intermetallic LaCu2GaSn(100) (No. 129), film thickness 6.6 Å / r2SCAN+SOC (remark: doubtful: the cells may differ in a second way, such as a distortion that only some of them made, so their differences needn't come from the stated change) / surface energy per unit area: 1.28 J m-2
intermetallic Ru2RhCo2Al5 (No. 6) / WC (remark: doubtful: it includes the strain energy of another functional's geometry) / heat of formation: -0.72 eV/atom
yttrium zinc manganese oxide (Y2ZnMnO6) (No. 12), neutral v_Zn center, simulation box of 40 atoms / r2SCAN+rVV10 / net spin magnetisation per cell: 10 Bohr magnetons / highest spin magnetic moment among all atomic sites: 2.479 Bohr magnetons
La2Pt4Zn3Al (P-4m2), neutral Zn vacancy (5-fold site), 30-atom cell / r2SCAN meta-GGA / average DOS within approximately ±0.4 eV of the Fermi level: 0.519 states/eV per atom